Simulation summary

formula & system & functional & remark & result \\
\hline
the reaction HCOOH* + O* → HCOO* + OH* on Mo(110) precovered with 10.7 O per nm² & 1.12 nm² cell & harmonic transition-state theory on RPBE//rev-vdW-DF2 & the layer rearranges into a lower form than its reference; the layer has a lower arrangement that the search missed & log10 of the forward rate constant in s⁻¹ at 200 °C, per site at unit coverages 11.4; log10 of the forward rate constant in s⁻¹ at 300 °C, per site at unit coverages 11.7; log10 of the forward rate constant in s⁻¹ at 400 °C, per site at unit coverages 12.0 \\
isolated slab with 6 metal-atom layers built from bulk ferroelectric Pca21 Hf$_{0.5}$Zr$_{0.5}$O$_{2}$ in the (001) orientation & polar axis: c, ordering: alternate Hf/Zr planes, supercell: 1×2, O²⁻ transferred from negative to positive face: 1 per 53 Å² & HSE06 on r²SCAN+rVV10 geometries & not checked against measurements; it may have no barrier to the lower form; only metastable & surface energy γ (mean of both faces) 1.78 J/m2; energy with respect to the bulk monoclinic (P21/c) phase 557.4 meV per cation; vacuum-level shift on going from the negatively to the positively polarised face -0.61 eV \\
(Mg, Hf)-codoped w-AlN with Mg on 4.17% and Hf on 4.17% of cation sites & stress-free, Al$_{44}$Mg$_{2}$Hf$_{2}$N$_{48}$ SQS supercell, one configuration, monodomain & PBEsol & not checked against measurements & elastic constant C$_{11}$ 354 GPa; elastic constant C$_{12}$ 137 GPa; elastic constant C$_{13}$ 113 GPa; elastic constant C$_{33}$ 314 GPa; elastic constant C$_{44}$ 105 GPa \\
an adlayer of Cp on Hf/N-terminated HfN(100) & 1.54 nm² cell & rev-vdW-DF2 & not checked against measurements & adsorbate formation energy averaged over the layer, 0.6 nm⁻², with chemical potentials set by CH$_{4}$(g) and H$_{2}$(g) 3.98 eV; adsorbate formation energy averaged over the layer, 1.3 nm⁻², with chemical potentials set by CH$_{4}$(g) and H$_{2}$(g) 3.96 eV; adsorbate formation energy averaged over the layer, 1.9 nm⁻², with chemical potentials set by CH$_{4}$(g) and H$_{2}$(g) 3.94 eV; adsorbate formation energy averaged over the layer, 2.6 nm⁻², with chemical potentials set by CH$_{4}$(g) and H$_{2}$(g) 3.96 eV \\
zinc-blende Ge$_{0.5}$Si$_{0.5}$ & Li$_\text{i}$, ordered approximant, net defect charge +1 e & HSE06 & - & on-site IFC of Li (isotropic) 3.5 eV/Å² \\
PbZr$_{2}$C MAX phase & cell and coordinates from the r²SCAN meta-GGA & r²SCAN with spin–orbit coupling & - & average Fermi velocity 6.56 ×10⁵ m/s \\
tetragonal (P42/nmc) Hf$_{0.5}$Zr$_{0.5}$O$_{2}$:Fe with Fe at a cation-site fraction of 18.8% and compensating V_O at an O-site fraction of 4.69% & fully relaxed, single Hf$_{13}$Zr$_{13}$Fe$_{6}$O$_{61}$ SQS & r²SCAN+rVV10 & not checked against measurements; the tetragonal cell is distorted, and is tetragonal only on average & ⟨ε$_{∞}$⟩ 5.12 \\
a free-standing (001) film of 4 cation layers cut from non-polar orthorhombic (Pbcn) HfO2 & indexed on a 4.9 × 5.7 × 5.2 Å cell, bare & r²SCAN+rVV10 & not checked against measurements & mean bond length in cation plane 1 from each surface, averaged over both sides 2.018 Å; mean bond length in cation plane 2 from each surface, averaged over both sides 2.077 Å \\
an isolated pair of neutral Li and Ir atoms & lowest electronic state found, relative to the separate atoms & scalar-relativistic LDA & not checked against measurements & interaction energy ΔE$_{int}$ at 0.125 Å 9560.5 eV; interaction energy ΔE$_{int}$ at 0.15 Å 6793.4 eV; interaction energy ΔE$_{int}$ at 0.2 Å 3746.5 eV; interaction energy ΔE$_{int}$ at 0.25 Å 2280.5 eV; interaction energy ΔE$_{int}$ at 0.3 Å 1492.2 eV; interaction energy ΔE$_{int}$ at 0.35 Å 1019.1 eV \\
gas-phase reaction HfI4 + Si(OCH3)(OSiH3)3 → Hf(CH3O)I3 + SiI(OSiH3)3 & second reactant: a molecular model of a methoxy group; surface modeled: silica & transition-state theory with Eckart tunneling on r²SCAN-D4//ωB97X-D3(BJ) & not checked against measurements; another of the model's groups binds in the highest saddle, which may lie too low; overstated, as the saddle lies below the reactants & log10 of the bimolecular rate constant in cm³/(molecule·s) at 100 °C (high-pressure limit) -22.1; log10 of the bimolecular rate constant in cm³/(molecule·s) at 200 °C (high-pressure limit) -21.1; log10 of the bimolecular rate constant in cm³/(molecule·s) at 300 °C (high-pressure limit) -20.5; log10 of the bimolecular rate constant in cm³/(molecule·s) at 400 °C (high-pressure limit) -19.9 \\
pristine Rh(111) & surface Rh atom (bonded to 9 Rh, and to Se of the adsorbate; 0.1 Å above the adsorbate-free surface's top heavy atom) beside intact adsorbed H2Se, at a coverage of 1.01/nm² & PBEsol ΔSCF on r²SCAN+rVV10 geometries & its lab check passed, but had no case like this; at best metastable, as a reacted form is lower & Rh 3d5/2 BE (vs. E$_{F}$, one-point calibration to experiment) 307.08 eV; Rh 3d5/2 chemical shift referenced to the substrate's own Rh 3d5/2 line -0.14 eV \\
the gas-phase dissociative electron attachment e⁻ + Nb(vinyl)F4 → NbF4⁻ + C2H3 & - & ωB97M-V//ωB97X-D3(BJ) & not checked against measurements & thermochemical threshold E$_{th}$(0 K) 1.01 eV \\
gas-phase dissociative electron attachment e⁻ + ZnMe(GeH3) → Zn(GeH3)⁻ + CH3 & - & r²SCAN-D4//ωB97X-D3(BJ) & not checked against measurements & thermochemical threshold E$_{th}$(0 K) 1.36 eV \\
gas-phase reaction Ni(EtCp)2 + NH3 → Ni(EtCp)(NH2) + EtCpH & - & transition-state theory on ωB97M(2)//PBE0-D3(BJ) & not checked against measurements; the barrier from the reactants' complex may be much higher & log10(k$_{obs}$/s⁻¹) under pseudo-first-order conditions, 100 Pa co-reactant, 200 °C -15.5; log10(k$_{obs}$/s⁻¹) under pseudo-first-order conditions, 100 Pa co-reactant, 300 °C -12.4; log10(k$_{obs}$/s⁻¹) under pseudo-first-order conditions, 100 Pa co-reactant, 400 °C -10.2 \\
the gas-phase dissociative electron attachment e⁻ + SiEtF → SiEt⁻ + F & - & ωB97M-V//ωB97X-D3(BJ) & not checked against measurements & thermochemical threshold E$_{th}$(0 K) 5.61 eV \\
gas-phase dissociative electron attachment e⁻ + YH(OMe)2 → Y(OMe)2⁻ + H & - & B2GP-PLYP-D3(BJ)//ωB97X-D3(BJ) & not checked against measurements & thermochemical threshold E$_{th}$(0 K) 2.05 eV \\